Computed values

| compound | case | method | remark | result |
|---|---|---|---|---|
| amorphous SiO2 with 4.1 OH per nm² | reaction O-H* + Mo(cht)(CO)3 → O-Mo(CO)3(cht·H)* (Mo(cht)(CO)3 = tricarbonyl(cycloheptatriene)molybdenum) at a full inhibitor layer of acetic acid (bound by AcOH + OH* → C2H3O2* + H2O; 3.4 per nm²), less one molecule per cell,, 1.45 nm² cell, gas at 10 Pa | transition-state theory on r2SCAN+rVV10 | not checked against measurements; one patch of a glass that a learned potential made; the slab has a lower form; with estimated vibrations | Arrhenius activation energy of the reaction from the adsorbed state at 250 °C 1.04 eV; lg(A/s⁻¹) for the forward reaction of the adsorbed reactant, T = 250 °C 11.6; log10 k_fwd (k_fwd in s⁻¹, adsorbed reactant) at 250 °C 1.6; common logarithm of the rate coefficient for the reverse process (per second) at 250 °C 5.6; log10 of the gross forward rate per site in s⁻¹ at 250 °C, not corrected for the reverse reaction -5.8 |
| bare Ru(0001) | reaction [C5H6O2]H* + Hf(NEtMe)4 → [C5H6O2]Hf(NEtMe)3* + HNEtMe (Hf(NEtMe)4 = tetrakis(ethylmethylamido)hafnium) at a full inhibitor layer of acetylacetone (enol) (bound by Hacac → C5H7O2* + ½ H2; 2.5 per nm²), 1.57 nm² cell, gas at 10 Pa | transition-state theory on r2SCAN+rVV10 | not checked against measurements; the top may be a constrained point on the way into the layer; with estimated vibrations | Arrhenius activation energy of the reaction from the adsorbed state at 250 °C 0.55 eV; lg(A/s⁻¹) for the forward reaction of the adsorbed reactant, T = 250 °C 9.7; log10 k_fwd (k_fwd in s⁻¹, adsorbed reactant) at 250 °C 4.4; common logarithm of the rate coefficient for the reverse process (per second) at 250 °C 1.8; log10 of the probability of reaction per gas-surface collision at 250 °C -6.0 |
| bare W(110) | reaction HfCp(NMe2)3 → C11H22HfN3* + H* (by C-H scission; HfCp(NMe2)3 = (cyclopentadienyl)tris(dimethylamido)hafnium), 1.13 nm² cell, gas at 10 Pa | transition-state theory on optB88-vdW//r2SCAN+rVV10 | r2SCAN+rVV10 missed its lab check on sticking probabilities; crowded by its periodic images; the adsorbed molecule has a nearly broken bond | Arrhenius activation energy of the reaction from the adsorbed state at 250 °C 0.65 eV; log10 k_fwd (k_fwd in s⁻¹, adsorbed reactant) at 250 °C 4.5 |
| bare copper(111) | reaction C4H10O3P* + H2O → BuPO3H2 + OH* at a full inhibitor layer of butylphosphonic acid (bound by BuPO3H2 → PC4H10O3* + ½ H2; 5.4 per nm²), surface cell area 1.48 nm², p = 10 Pa | transition-state theory on r2SCAN+rVV10 | this method missed its lab check on layers' densities and losses; includes a rearrangement of the surface; other bonds change too | Arrhenius activation energy of the reaction from the adsorbed state at 250 °C 0.67 eV; lg(A/s⁻¹) for the forward reaction of the adsorbed reactant, T = 250 °C 13.5; log10 k_fwd (k_fwd in s⁻¹, adsorbed reactant) at 250 °C 7.1 |
| a-Al2O3 with an OH site density of 7.2 sites/nm² | reaction O-H* + MoO2Cl2 → O-MoO2Cl* + HCl at a full inhibitor layer of acetylacetone (enol) (bound by Hacac + OH* → C5H7O2* + H2O; 3.6 per nm²), surface cell area 1.11 nm², p = 10 Pa | transition-state theory on rev-vdW-DF2//r2SCAN+rVV10 | not checked against measurements; one patch of a glass that a learned potential made; the slab has a lower form; with estimated vibrations | Arrhenius activation energy of the reaction from the adsorbed state at 400 °C 1.16 eV; log10 k_fwd (k_fwd in s⁻¹, adsorbed reactant) at 400 °C 3.5; common logarithm of the rate coefficient for the reverse process (per second) at 400 °C 11.1; Arrhenius activation energy for product desorption into the gas phase at 400 °C 0.29 eV; log10 of the rate coefficient for desorption of the gaseous product in s⁻¹ at 400 °C 13.1; log10 of the probability of reaction per gas-surface collision at 400 °C -11.4 |
| pristine TiN(100) | reaction MoO2Cl2 → MoO2Cl* + Cl* at a full inhibitor layer of hexafluoroacetylacetone (enol) (bound by Hhfac → C5HO2F6* + ½ H2; 2.8 per nm²), surface cell area 1.78 nm², p = 10 Pa | transition-state theory on rev-vdW-DF2//r2SCAN+rVV10 | not checked against measurements; an unconfirmed saddle; its electronic state is in doubt; with estimated vibrations | Arrhenius activation energy of the reaction from the adsorbed state at 400 °C 1.02 eV; log10 k_fwd (k_fwd in s⁻¹, adsorbed reactant) at 400 °C 2.9; log10 of the gross forward rate per site in s⁻¹ at 400 °C, not corrected for the reverse reaction -8.3 |
| a-TiO2 with an OH site density of 4.1 sites/nm² | reaction O-H* + HfCpCl3 → O-Hf(C5H5)Cl2* + HCl (HfCpCl3 = trichloro(cyclopentadienyl)hafnium), surface cell area 1.46 nm², p = 10 Pa | transition-state theory on r2SCAN+rVV10 | this method missed its lab check on sticking probabilities; one patch of a glass that a learned potential made; with estimated vibrations | Arrhenius activation energy of the reaction from the adsorbed state at 250 °C 0.53 eV; lg(A/s⁻¹) for the forward reaction of the adsorbed reactant, T = 250 °C 13.0; log10 k_fwd (k_fwd in s⁻¹, adsorbed reactant) at 250 °C 8.0; common logarithm of the rate coefficient for the reverse process (per second) at 250 °C 11.4; log10 of the probability of reaction per gas-surface collision at 250 °C 0.0 |
| a-Ta2O5 with an OH site density of 4.7 sites/nm² | reaction O-H* + RuCpEt(CO)2 → O-Ru(C5H5)(CO)2* + C2H6 (RuCpEt(CO)2 = dicarbonyl(cyclopentadienyl)(ethyl)ruthenium), surface cell area 1.27 nm², p = 10 Pa | transition-state theory on ωB97M-V//r2SCAN+rVV10 | r2SCAN+rVV10 missed its lab check on sticking probabilities; one patch of a glass that a learned potential made; the slab has a lower form | Arrhenius activation energy of the reaction from the adsorbed state at 250 °C 1.06 eV; log10 k_fwd (k_fwd in s⁻¹, adsorbed reactant) at 250 °C 2.3; common logarithm of the rate coefficient for the reverse process (per second) at 250 °C -4.0; log10 of the probability of reaction per gas-surface collision at 250 °C -5.5 |